{"compound": "NaHSO4", "space_group": "P21/c, no. 14", "method": "HSE06@PBE", "computed E_gap [eV]": 7.79}
{"compound": "Nb4CoP", "space_group": "P4/mcc, no. 124", "method": "DFT (LDA)", "remark": "doubtful: it includes the strain energy of another functional's geometry", "formation enthalpy [eV/atom]": -0.50}
{"compound": "Hf2TiCN2", "space_group": "Imm2", "system": "+0.75% biaxial strain in the (001) plane", "method": "SevenNet-0 (machine-learned potential)", "energy relative to the unstrained structure [meV/atom]": 1.746, "mean in-plane stress σ∥ (positive = tensile) [GPa]": 3.280}
{"compound": "Sn2S3Se", "space_group": "P3m1, no. 156", "system": "+1.5% biaxial strain in the (11-20) plane", "method": "PBE+D3(BJ)", "computed E_gap [eV]": 0.54}
{"compound": "InAlP2", "space_group": "F-43m, no. 216", "method": "DFT-PBEsol", "length of lattice vector a [angstrom]": 11.34, "calculated density [g/cm3]": 3.716, "average nearest-neighbor distance [angstrom]": 2.417}
{"compound": "CdI2-type FeI2", "system": "+1% uniaxial strain along [11-20]", "method": "rev-vdW-DF2", "computed E_gap [eV]": 0.00}
{"compound": "ZrMoCN", "space_group": "P3m1, no. 156", "method": "SevenNet-l3i5 (machine-learned potential)", "V/N [Å³/atom]": 11.9}
{"compound": "MgGeO3", "space_group": "C2/m, no. 12", "method": "DFT-PBE", "shortest Ge–X distance (X in the first shell) [angstrom]": 1.732, "maximum distance from Ge to its first-shell neighbors [angstrom]": 1.841}
{"compound": "PbGe3", "space_group": "C2/m", "method": "DFT-PBE", "V/N [Å³/atom]": 28.7}
{"compound": "HfVO4", "space_group": "Cm, no. 8", "method": "DFT-PBEsol", "formation enthalpy [eV/atom]": -2.95}
{"compound": "CdZnSnO4", "space_group": "Pmma, no. 51", "system": "+1.5% uniaxial strain along [001]", "method": "SevenNet-l3i5 (machine-learned potential)", "energy relative to the unstrained structure [meV/atom]": 1.015, "uniaxial stress (+ tensile, − compressive) [GPa]": 1.625}
{"compound": "AsNiSe3", "space_group": "C2/m, no. 12", "system": "at 4.5 GPa", "method": "r2SCAN+rVV10", "V/N [Å³/atom]": 19.4}
{"compound": "rock-salt InN", "space_group": "Fm-3m", "method": "BLYP", "remark": "doubtful", "density of electronic states g(E) within roughly 0.2 eV on either side of the Fermi level [states/eV per atom]": 0.051}
{"compound": "Sn2CO2", "space_group": "I-4m2, no. 119", "method": "PBE+D3(BJ)", "formation enthalpy [eV/atom]": -0.48}
{"compound": "Cd2Hg2S3Se", "space_group": "P3m1, no. 156", "method": "DFT-PBE", "lowest Γ-point phonon frequency excluding acoustic modes (imaginary reported as negative) [cm^-1]": 23.12}
{"compound": "ZrTiSn2S8", "space_group": "C2/m, no. 12", "method": "DFT-r2SCAN", "formation enthalpy [eV/atom]": -1.01}